DFT results

Q: What does DFT-r2SCAN give for Ag3F2 (space group I4/mmm, #139)?
A: The CIELAB lightness is 44, the CIELAB a* (+ red, − green) is -1, the CIELAB b* is -11 and the chroma C* is 11.

Task: estimate the DFT-r2SCAN result for HfTa4W (space group C2/m, #12).
Answer: reflectivity at 450 nm 44 %, reflectivity at 550 nm 47 %, reflectivity at 633 nm 56 % and reflectivity at 650 nm 58 %

Task: estimate the r2SCAN+rVV10 shifted to the HSE06 gap result for Sn2P2S6 (space group C2/m).
Answer: calculated absorption onset relative to the band gap 0.76 eV, photon energy at which the direct absorption coefficient reaches 10 μm⁻¹ 2.93 eV, α at 589 nm (direct transitions only) 0.38 per μm and limiting efficiency of a 0.5-micrometre-thick solar cell based on the direct absorption spectrum 12.3 %

Task: estimate the r2SCAN+rVV10 result for Ba2MnGaSe5 (space group Cmc21, #36).
Answer: average volume of barium atoms by Bader partitioning 26.5 Å^3, average volume of manganese atoms by Bader partitioning 12.2 Å^3, average volume of gallium atoms by Bader partitioning 14.6 Å^3 and average volume of selenium atoms by Bader partitioning 33.4 Å^3

Task: estimate the DFT-r2SCAN result for V3Ir2Ga3 (space group P-62m, #189).
Answer: Drude plasma energy ħΩ_p 1.94 eV, rms electron group velocity at E_F 1.86 ×10⁵ m/s, interconnect figure of merit ρλ 26.3 ×10⁻¹⁶ Ω m², plasma frequency along the direction where it is lowest 1.36 eV, maximum Drude plasma frequency 2.76 eV and product of bulk resistivity and mean free path (ρ_0λ) along the optimal axis 12.7 ×10⁻¹⁶ Ω m²

Q: What does r2SCAN+rVV10 give for Ca4SbTe2I (space group I4/mmm)?
A: The EFG V_zz (Sb) is -7.49 ×10²¹ V/m², the η_Q(Sb) is 0.00, the magnitude of e²qQ/h at the Sb site is 98.4 MHz, the highest pure quadrupole resonance frequency of antimony is 29.5 MHz, the EFG V_zz (Te) is 1.94 ×10²¹ V/m² and the η_Q(Te) is 0.00.

Task: estimate the DFT-r2SCAN result for Rb2Cr2UO10 (space group P-1, #2).
Answer: elastic constant C45 -2.9 GPa, elastic constant C46 1.4 GPa and elastic constant C56 -1.1 GPa

Q: What does DFT-r2SCAN give for La12Fe6Bi (space group Im-3, #204)?
A: The DOS at the Fermi level is 0.82 per eV per atom.

Task: estimate the DFT-r2SCAN result for PdCu2Ag (space group P4/mmm).
Answer: number of 4d electrons per palladium atom in filled states 9.5, occupied Pd 4d band centre relative to E_F -2.64 eV, number of 3d electrons per copper atom in filled states 9.8, occupied Cu 3d band centre relative to E_F -2.30 eV, number of 4d electrons per silver atom in filled states 9.8 and occupied Ag 4d band centre relative to E_F -5.05 eV

Q: What does DFT-r2SCAN give for Mg2FePd9 (space group P4/mmm, #123)?
A: The EFG V_zz (Mg) is 0.10 ×10²¹ V/m², the η_Q(Mg) is 0.00, the magnitude of e²qQ/h at the Mg site is 0.473 MHz, the highest pure quadrupole resonance frequency of magnesium is 0.142 MHz, the EFG V_zz (Fe) is -0.76 ×10²¹ V/m² and the η_Q(Fe) is 0.00.

Task: estimate the r2SCAN+rVV10 result for C15H18N2O2S (space group P-1, #2).
Answer: E(VB) − E(VB−1) 0.05 eV

Task: estimate the DFT-r2SCAN result for BaCuZnP2 (space group C2/m, #12).
Answer: formation energy -0.66 eV per atom

Task: estimate the DFT-r2SCAN result for Sr2Pt4SnSb3 (space group P-4m2).
Answer: Drude plasma energy ħΩ_p 4.48 eV, rms electron group velocity at E_F 6.18 ×10⁵ m/s, interconnect figure of merit ρλ 16.1 ×10⁻¹⁶ Ω m², plasma frequency along the direction where it is lowest 3.17 eV, maximum Drude plasma frequency 5.01 eV and product of bulk resistivity and mean free path (ρ_0λ) along the optimal axis 13.3 ×10⁻¹⁶ Ω m²

Task: estimate the DFT-r2SCAN result for TaNi4B2 (space group Cmmm).
Answer: ħω_p (intraband, unscreened) 5.07 eV, minimum unscreened plasma energy over polarizations 4.98 eV, ħω of the lowest plasmon 20.21 eV, −Re(ε)/Im(ε) at a wavelength of 633 nm 0.38, solar absorptance at zero transmittance 33 % and luminous transmittance T_lum for a 10 nm thin film 21 %

Task: estimate the r2SCAN+rVV10 result for LaYBi (space group Cmcm, #63).
Answer: electronic density of states N(E_F) with SO coupling 0.56 per eV per atom

Task: estimate the r2SCAN+U result for NiMoO(PO4)2 (space group Pnma, #62).
Answer: energy above the ground-state hull 66 meV per atom and density 3.53 g/cm^3